[LC-ωPBE-D3(BJ)/SMD//B3LYP-D4] hydrolysis of the Si–C bond in Si(CH2SiH3)2(OH)-CH2SiH3 (a cluster model of SiC or SiCO) by water in aqueous solution, direct pathway with no adduct intermediate, in pure water, 3 extra water molecules treated explicitly (remark: this method missed its lab check): Gibbs free energy barrier at 25 °C (largest rise from the reactants or any preceding minimum) = 192.1 kJ mol⁻¹, lg(k/s⁻¹) per bond from Eyring theory in pure H2O at 25 °C = -20.9
[HSE06 ΔSCF on r2SCAN geometries] β-gallium sesquioxide in C2/m, N dopant on an O site adjacent to a Sn dopant on a Ga site, charge 0, on the O site with 4 Ga at 1.87 to 2.07 Å and the Ga site with 6 O at 1.94 to 2.07 Å, atom: N with 3 Ga at 1.87 to 2.00 Å and 1 Sn at 2.06 Å, part of the defect (remark: such values missed their lab check): N 1s core-level shift with respect to N_O in the -1 charge state = 0.78 eV
[r2SCAN ΔSCF] InGaZnO4 (amorphous), O atom (neighbours Ga at 1.85 Å (which has 4 O), Ga at 1.96 Å (5 O), In at 2.16 Å (5 O)), non-defective cell, melt-quench realization 1 (remark: not checked against measurements; a learned potential made the glass): O 1s chemical shift in binding energy, referenced to the average of all O sites in the defect-free film = 0.50 eV
[r2SCAN+rVV10] atomic H adsorbed on bare anatase TiO2(001), surface coverage 0.78 /nm² (remark: a self-trapped state could be lower; the gap nearly closes, so it's sensitive to the cell and method; the real surface's reconstruction is left out): Bader charge on the adsorbate (net, positive for electron loss) = 0.58 e, E_vac(after adsorption) − E_vac(before adsorption) = -0.20 eV, magnitude of the net Hirshfeld spin moment on the adsorbate = 0.00 μB
[scalar-relativistic MP2] B + Rb system (two neutral atoms in free space), lowest-energy state found, with respect to the isolated atoms (remark: not checked against measurements): E_int at R = 0.9 Å = 70.21 eV, E_int at R = 1 Å = 45.61 eV, E_int at R = 1.1 Å = 29.80 eV, E_int at R = 1.2 Å = 19.74 eV, E_int at R = 1.3 Å = 13.35 eV, E_int at R = 1.4 Å = 9.239 eV
[r2SCAN+rVV10] free-standing wz-AlN(11-20) (bulk space group P6_3mc, thickness of 10 cation layers), in-plane lattice: relaxed, reference area: as cut, surfaces: bare (remark: not checked against measurements; the k-mesh can miss a band edge): mean electron affinity χ of the two faces, referenced to the bulk conduction band minimum = 1.31 eV
[PBE0-D3(BJ)/SMD//B3LYP-D4 with 12 explicit outer waters] aqueous equilibrium [SiO(OH)3]⁻ + C6H5NO2 ⇌ [Si(C6H4NO2)(OH)4]⁻, ligand, in any protonation state: picolinate (remark: not checked against measurements, and ωB97M-V/SMD's mean absolute error on binding constants is 1.8 log units): decimal logarithm of the equilibrium constant K at 25 °C = -4.0
[harmonic transition-state theory on r2SCAN+rVV10//rev-vdW-DF2] reaction Ru(cymene)(tmm)* → Ru(cyclo[C(CH(CH3)2)CHCHC(CH2)CHCH])(tmm)* + H* on Ru(0001) precovered with 10.1 H per nm², 1.59 nm² cell, cymene: p-cymene, tmm: trimethylenemethane (remark: the same calculation in rev-vdW-DF2 missed its lab check on clean surfaces' barriers; the search may have missed a lower arrangement of the layer; may be too fast, as any rise to the separated fragments isn't counted): log₁₀ of the forward rate constant k_f (s⁻¹) at 200 °C = 12.0, log₁₀ of the forward rate constant k_f (s⁻¹) at 300 °C = 12.2, log₁₀ of the forward rate constant k_f (s⁻¹) at 400 °C = 12.3
[rev-vdW-DF2 with HSE06 band edges] tetragonal lead(II) titanate, Bi dopant on a Pb site, μ_i = μ_i(pure element) for every species (remark: not checked against measurements): defect formation energy with E_F halfway between the VBM and CBM = 0.19 eV, q minimizing the formation energy E_f(q) at E_F = E_g/2 above the VBM = 1 e
[transition-state theory on CCSD(T)//PBE0-D3(BJ)] gas-phase reaction SiMe3(NEt2) → SiHMe3 + EtN=CHMe (remark: not checked against measurements): base-10 logarithm of the high-pressure limiting rate constant (in s⁻¹) at 200 °C = -24.6, base-10 logarithm of the high-pressure limiting rate constant (in s⁻¹) at 300 °C = -18.0, base-10 logarithm of the high-pressure limiting rate constant (in s⁻¹) at 400 °C = -13.4
[CCSD(T)//ωB97X-D3(BJ)] gas-phase dissociative electron attachment e⁻ + MeNH2 → NHMe⁻ + H, parent molecule: methylamine (remark: not checked against measurements): thermodynamic energy threshold E_thr at 0 K = 3.77 eV
[LAK on r2SCAN geometries] amorphous multicomponent oxide with In, Ga and Zn cations in a mole ratio of 3:1:1, In atom (bonded to 5 O; 3.81 Å from the defect) at an O vacancy (charge 0; the missing O was bonded to 2 In and 1 Zn; nearest metals In at 2.0 Å, Zn at 2.1 Å, In at 2.6 Å, In at 2.7 Å and Ga at 3.4 Å) (remark: such values missed their lab check, which had only other elements; a learned potential made the glass; it may ionize in a larger cell; the sign means little, as η is near 1): ¹¹⁵In NMR quadrupolar coupling parameter C_Q = 230 MHz
[r²SCAN] amorphous InZnO_x (In/Zn = 2/1), O atom (bonded to 2 In and 1 Zn at 1.99 to 2.11 Å), non-defective cell, melt-quench realization 2 (remark: such values missed their lab check; a learned potential made the glass): ¹⁷O quadrupole coupling C_Q (eQV_zz/h) = 5.31 MHz, EFG asymmetry parameter η = 0.58
[B3LYP-D4/C-PCM with no outer waters] [SiF5(H2O)]- in aqueous media, singlet with an octahedral ligand arrangement: min. bond length (Si-F) = 1.667 Å, longest Si–F bond = 1.688 Å, d(Si–OH2) = 2.010 Å
[r2SCAN+rVV10] isolated slab with 6 metal-atom layers built from bulk ferroelectric Pca21 ZrO2 in the (001) orientation, 1 Ge_Zr per 1×2 surface cell (53 Å²) in cation layer 1 from the P− surface, 2 × (OH⁻ on P+, H⁺ on P−) adsorbed per cell, polar axis ∥ [001] (remark: this method missed its lab check): segregation energy from the film's middle (negative if favorable) = -1.313 eV per Ge
[r2SCAN + T-matrix and Boltzmann transport] zinc-blende aluminum monophosphide in F-43m, Sn dopant on an Al site, q = +1, defect density 1×10²⁰ cm⁻³, without phonon-carrier scattering (remark: this method missed its lab check on dopants that give free carriers; the defect's scattering is probably a little low): phonon thermal conductivity degradation (T = 300 K) = 56 %, additional thermal resistivity at 300 K = 12 m K/kW